Simulation summary

## Ba3 Cu2 O10 Pt1 Y2 [C2/m]
r²SCAN results
formation energy per atom: -2.4 eV per atom

## stannite Cu<sub>2</sub>MnSnS<sub>4</sub> [I-42m]
r²SCAN results
current spin polarization along the optimal direction: 0.0 %
maximum altermagnetic splitting ΔE<sub>max</sub>: 0.00 eV
average altermagnetic spin splitting: 0.000 eV

## Cs1 I5 Tl4 [I4/m]
r²SCAN+rVV10 results
D<sub>calc</sub>: 5.88 g cm⁻³
decomposition energy ΔE<sub>d</sub> (compound minus competing phases): 39 meV per atom
cohesive energy of the solid: 2.65 eV per atom

## Cl1 Cs1 I2 Sn1 [Cm]
r²SCAN results
V/N: 44 Å³/atom

## O1 S2 Sr1 Zn2 [Pmn2<sub>1</sub>]
HSE06 results
V/N: 20 Å³/atom

## Eu3B2N4 [Immm]
r²SCAN results
D<sub>calc</sub>: 6.67 g cm⁻³
decomposition energy ΔE<sub>d</sub> (compound minus competing phases): 18 meV per atom
cohesive energy of the solid: 5.51 eV per atom
density of states at the Fermi energy: 0.69 per eV per atom

## IrSeI [F-43m]
r²SCAN results
D<sub>calc</sub>: 8.04 g cm⁻³
decomposition energy ΔE<sub>d</sub> (compound minus competing phases): 25 meV per atom
cohesive energy of the solid: 3.92 eV per atom

## Na3CrS4 [I-43m]
HSE06 results
calculated band gap: 0.1 eV

## As2 Cd1 La1 Li1 [P-3m1]
r²SCAN results
V/N: 24 Å³/atom

## Cl2 F2 Th1 [C2/m]
r²SCAN results
calculated smallest direct band-gap energy E<sub>g</sub>,dir: 3.93 eV

## Na1 O1 Rb1 [P4/nmm]
G0W0 with the Bethe-Salpeter equation (from r²SCAN) results
lowest direct excitonic transition energy from G₀W₀ and the Bethe–Salpeter equation: 4.34 eV
calculated exciton binding energy E<sub>b</sub> accounted for in the optical band gap: 0.49 eV

## V2Re3Ru2Al3 [R-3m], no spin
r²SCAN results
formation energy per atom: -0.4 eV per atom

## NiAl3O6 [P1]
r²SCAN+U results
V/N: 9 Å³/atom

## Sn1 Ta5 W4 [R-3m]
r²SCAN results
net magnetization: 0.0 μB per atom

## CoO [P42/mnm]
r²SCAN+U+rVV10 results
D<sub>calc</sub>: 5.02 g cm⁻³
decomposition energy ΔE<sub>d</sub> (compound minus competing phases): 70 meV per atom
measured: CoO (Fm-3m): density 6.44 g/cm³ (single crystal, 298 K)

## Cd2MnI6 [P-31m]
r²SCAN+rVV10 results
calculated band gap: 2.4 eV

## Li1 O4 Sc1 Zr1 [P4<sub>3</sub>22]
HSE06 results
calculated band gap: 5.3 eV

## Ca2 Ni1 Y1 [Cmcm]
r²SCAN results
formation energy per atom: -0.2 eV per atom

## Bi1 Na1 S4 Sn1 [P4<sub>1</sub>22]
r²SCAN results
V/N: 26 Å³/atom

## Co3 Cu2 O8 [C2/m]
r²SCAN results
V/N: 9 Å³/atom

## B2 Ca1 O6 Zr1 [R-3c]
r²SCAN results
D<sub>calc</sub>: 3.61 g cm⁻³
cohesive energy of the solid: 6.88 eV per atom

## F1 Na1 O2 Ti1 [Pna2<sub>1</sub>]
r²SCAN results
D<sub>calc</sub>: 3.63 g cm⁻³
cohesive energy of the solid: 5.60 eV per atom

## Ho4MnS7 [Cm]
r²SCAN results
remark: 4f moments left out
maximum local magnetic moment: 4.34 μ_B
saturation magnetization: 0.00 T
energy of the lowest non-ferromagnetic order relative to the ferromagnetic state: -9 meV per magnetic atom

## Br6 Pd1 Se2 [P-1]
HSE06 results
calculated smallest direct band-gap energy E<sub>g</sub>,dir: 2.33 eV